CeErTe3 (Cmcm, orthorhombic) by r2SCAN+rVV10 => net moment without the 4f moments of Er 0.00 μB per formula unit
Sc4Ir2Ag (R-3m, rhombohedral) by r2SCAN => bulk modulus 120 GPa
K2MgHf2Se6 (C2/m, monoclinic) by r2SCAN+rVV10 => field gradient Vzz (K) -1.84 ×10²¹ V/m², field gradient's asymmetry (K) 0.08, quadrupole coupling size (K) 2.68 MHz, highest NQR line (K) 1.34 MHz, field gradient Vzz (Mg) -0.137 ×10²¹ V/m², field gradient's asymmetry (Mg) 0.32
NiCr5S8 (P-1, triclinic) by r2SCAN => shear modulus 51.4 GPa, Young's modulus 128 GPa, Poisson ratio 0.25, density 4.09 g/cm³, hydrostatic bulk modulus 83.3 GPa, universal anisotropy index 0.20
In2Sn7 (P-31m, trigonal) by r2SCAN => interband ε2 (0.5 eV) 153, interband ε2 (0.75 eV) 74, interband ε2 (1 eV) 40, interband ε2 (1.25 eV) 30, interband ε2 (1.5 eV) 31, interband ε2 (2 eV) 25
Co2Pd6Cu (P-6m2, hexagonal) by r2SCAN => nearest neighbours (Co–Pd) 2.60 Å, nearest neighbours (Pd–Cu) 2.63 Å
(NH4)2In2B2P4O16(OH)2 (P-1, triclinic) by r2SCAN => formation energy -1.79 eV/atom
In2BP3O12 (P6_3/m, hexagonal) by r2SCAN => electrons per atom (filled shells, In 5s) 0.5, band centre from the valence band top (filled shells, In 5s) -6.01 eV, electrons per atom (filled shells, In 5p) 0.7, band centre from the valence band top (filled shells, In 5p) -4.39 eV, electrons per atom (filled shells, B 2p) 1.1, band centre from the valence band top (filled shells, B 2p) -5.86 eV
ScMgZn6 (Amm2) by r2SCAN => interband ε2 (0.5 eV) 95, interband ε2 (0.75 eV) 67, interband ε2 (1 eV) 47, interband ε2 (1.25 eV) 44, interband ε2 (1.5 eV) 33, interband ε2 (2 eV) 28
NbRh5Ge (P4/mmm, tetragonal) by r2SCAN => mean Bader basin volume (Nb) 11.9 Å³, mean Bader basin volume (Rh) 16.0 Å³, mean Bader basin volume (Ge) 12.3 Å³
Ba2Ti3Ru4O18 (P2_1/c, monoclinic) by r2SCAN => volume 12.0 Å³/atom
K2LiCoF6 (Immm, orthorhombic) by r2SCAN+U => nearest neighbours (Co–F) 1.91 Å, nearest neighbours (Li–F) 2.04 Å, nearest neighbours (K–F) 2.79 Å
Sr2Cu4GeSi3 (P-4m2, tetragonal) by r2SCAN => shear modulus 49.1 GPa, Young's modulus 124 GPa, Poisson ratio 0.26, density 5.55 g/cm³, hydrostatic bulk modulus 86.6 GPa, universal anisotropy index 0.16
Ni3TiSb2(PO4)6 (R3, rhombohedral) by r2SCAN+U => shear modulus 46.7 GPa, Young's modulus 121 GPa, Poisson ratio 0.30, density 3.83 g/cm³, hydrostatic bulk modulus 100 GPa, universal anisotropy index 0.24
AgCuGaF6 (C2/c, monoclinic) by r2SCAN shifted to the HSE06 gap => refractive index at 589 nm (at 40° from a) 1.50, refractive index at 589 nm (along b) 1.60, refractive index at 589 nm (at 42° from c) 1.61
C14H15BrN2O (P-1, triclinic) by r2SCAN+rVV10 => formation energy -0.10 eV/atom